Calculations on Lu2CrO6 (space group No. 11) with r²SCAN+U yield a heat of formation of -3.0 eV per atom.
Calculations on PbZn8Be8Ge15N32 (space group P-4) with B3LYP yield a heat of formation of -0.3 eV per atom.
With r²SCAN+rVV10, we obtain for CrB-type YCo (space group Cmcm) a heat of formation of -0.1 eV per atom.
Calculations on SiO2 (space group P6/mmm) with r2SCAN meta-GGA yield a heat of formation of -3.0 eV per atom. Experiment gives SiO2 (trigonal, P3121) a formation enthalpy of -910.86 kJ/mol, or -3.1468 eV/atom (298 K).
With r2SCAN meta-GGA, we obtain for TaMoS3 (space group P6322) a heat of formation of -1.0 eV per atom.
Calculations on Ba2MgO3 (space group No. 15) with r²SCAN+rVV10 yield a heat of formation of -2.9 eV per atom.
Calculations on Na14Cd3Sb4O20 (space group No. 2) with r2SCAN meta-GGA yield a heat of formation of -1.7 eV per atom.
With HSE06 hybrid DFT, we obtain for Y2ThGeSi4 (space group No. 38) a heat of formation of -0.7 eV per atom.
Calculations on Cs2Pt3Ge4 (space group I4/mmm) with r²SCAN+rVV10 yield a heat of formation of -0.3 eV per atom.
Calculations on Na2Si4O9 (sodium tetrasilicate) (space group No. 12) with r2SCAN meta-GGA yield a heat of formation of -2.8 eV per atom.
With r²SCAN+rVV10, we obtain for ordered Ba0.875Sr0.125TiO3 (space group No. 107) a heat of formation of -3.5 eV per atom.
With DFT (PBEsol), we obtain for Tl3HgCdTa3O14 (space group No. 15) a heat of formation of -1.8 eV per atom.
With r2SCAN meta-GGA, we obtain for Zr3SnN (space group No. 63) a heat of formation of -1.1 eV per atom.
With r2SCAN meta-GGA, we obtain for fluorite-type copper dialuminide a heat of formation of -0.2 eV per atom. As measured, CuAl2 (θ, I4/mcm) has a formation enthalpy of -40.2 kJ/mol.
Calculations on MoB-type tungsten monoboride with r2SCAN meta-GGA yield a heat of formation of -0.4 eV per atom. When it is measured, the formation enthalpy is -17 kcal/mol (298 K).
With r²SCAN+rVV10, we obtain for RbC8Te (space group No. 12) a heat of formation of -0.1 eV per atom.
Calculations on Cs2TeBrClF4 (space group No. 14) with r2SCAN meta-GGA yield a heat of formation of -2.2 eV per atom.
With DFT (PBEsol), we obtain for NaGaSi (space group P63/mmc) a heat of formation of -0.1 eV per atom.
Calculations on Ti3Sn2B4 (space group No. 164) with r2SCAN meta-GGA yield a heat of formation of -0.7 eV per atom.
Calculations on YRhTe (space group F-43m) with r²SCAN+rVV10 yield a heat of formation of -1.2 eV per atom.
Calculations on Hf4N5H2 (space group No. 164) with DFT (PBEsol) yield a heat of formation of -1.5 eV per atom.
With HSE06 hybrid DFT, we obtain for KCuO (space group No. 73) a heat of formation of -1.0 eV per atom.
With r2SCAN meta-GGA, we obtain for Zr35Po (space group No. 187) a heat of formation of 0.0 eV per atom.
With HSEsol, we obtain for Bi2Mg16Cd7Te23 (space group P1) a heat of formation of -0.8 eV per atom.
With r2SCAN meta-GGA, we obtain for CsTa14Si14N35 (space group P-6) a heat of formation of -1.2 eV per atom.
With r²SCAN+rVV10, we obtain for PbSc2ZrS6 (space group C2/m) a heat of formation of -1.8 eV per atom.
Calculations on K6Li4O5 (space group P2221) with HSE06 hybrid DFT yield a heat of formation of -1.3 eV per atom.
With HSEsol, we obtain for Ba16Ag15Sb15NH (space group No. 38) a heat of formation of -0.9 eV per atom.
Calculations on Sc2MoSi2 (space group No. 127) with DFT (PBEsol) yield a heat of formation of -0.7 eV per atom.
Calculations on TlLaW2O8 (space group No. 3) with r2SCAN meta-GGA yield a heat of formation of -2.5 eV per atom.
Calculations on Li4Ca3Si2N6 (space group C2/c) with r2SCAN meta-GGA yield a heat of formation of -1.1 eV per atom.
With r2SCAN meta-GGA, we obtain for tetragonal TlInTe2 (space group I4/mcm) a heat of formation of -0.5 eV per atom.